Computed values

Q: What does DFT-PBEsol give for face-centered cubic gold?
A: The extinction coefficient at 193 nm is 1.383.

Q: What does DFT-PBEsol give for TiCo2PtAl2 in Amm2, no. 38?
A: The density of states within about 0.2 eV of the Fermi level is 0.599 states/eV per atom, the spin polarisation near the Fermi level is 11.50 % and the largest spin moment on one atom is 0.436 μB.

Task: estimate the GW (G₀W₀@r2SCAN) result for Al2TeSe in P-3m1, no. 164.
Answer: theoretical band gap 1.92 eV

Task: estimate the hybrid DFT (HSE06) result for La3YLu2O9 in P3m1.
Answer: lattice constant a 3.773 Å, lattice constant c 17.87 Å, density 7.534 g/cm³, mean distance to the nearest neighbour 2.321 Å, shortest distance from Lu to its first shell of neighbours 2.179 Å and longest distance from Lu to its first shell of neighbours 2.230 Å

Task: estimate the PET-OMat-S (machine-learned potential) result for Nb6IrCo in I4/mmm.
Answer: formation energy -0.14 eV per atom

Task: estimate the DFT (r2SCAN) result for LiZnCdGaSe4 in I-4, no. 82.
Answer: volume 24.5 Å³ per atom

Q: What does MACE-MPA-0 (machine-learned potential) give for Hf2TaVGe2 in Immm, no. 71?
A: The lowest optical phonon at the zone centre (negative if imaginary) is 85.59 cm⁻¹.

Q: What does PET-OMat-S (machine-learned potential) give for PtCdIn in P4/nmm, no. 129?
A: The elastic constant C44 is 12.75 GPa, the Poisson's ratio (Hill average) is 0.419, the longitudinal speed of sound in a polycrystal is 3.142 km/s, the transverse speed of sound in a polycrystal is 1.174 km/s and the elastic Debye temperature is 140.4 K.

Q: What does DFT (LDA) give for BaPdF5 in Immm, no. 71?
A: The density of states within about 0.2 eV of the Fermi level is 0.087 states/eV per atom.

Q: What does hybrid DFT (HSE06) give for Sc2PSb in P63/mmc (on the lattice of Sc2PBi)?
A: The density of states within about 0.2 eV of the Fermi level is 0.173 states/eV per atom, the shear modulus (Hill average) is 49.67 GPa, the Young's modulus (Hill average) is 122.4 GPa, the elastic constant C11 is 124.2 GPa, the elastic constant C12 is 40.87 GPa and the elastic constant C13 is 53.78 GPa.

Q: What does DFT (r2SCAN) give for Mn3CuPtNi7 in Pmmm, no. 47?
A: The density of states within about 0.4 eV of the Fermi level is 0.594 states/eV per atom, the spin polarisation near the Fermi level is -29.71 % and the largest spin moment on one atom is 3.697 μB.

Task: estimate the hybrid DFT (HSE06) result for CsRb3Cd4O2Te4 in P1, no. 1.
Answer: theoretical smallest direct gap 2.317 eV

Q: What does DFT-PBEsol give for Ge3Si in P21/m, no. 11 (+2% equibiaxial strain in (001), other strain components zero) (remark: without LO-TO splitting)?
A: The highest zone-center phonon frequency is 437 cm⁻¹.

Q: What does rMS-RPBEl give for Ti3Co2Au3 in P-62m (at 2 GPa)?
A: The theoretical band gap is 0.00 eV.

Q: What does PET-OMat-S+D3(BJ) (machine-learned potential) give for BaScAuTe3 in Cmcm, no. 63 (under biaxial strain of -2.4% in the (001) plane)?
A: The volume is 28.3 Å³ per atom.

Task: estimate the DFT-PBEsol result for In3B2P5 in P4/mmm, no. 123.
Answer: volume 16.6 Å³ per atom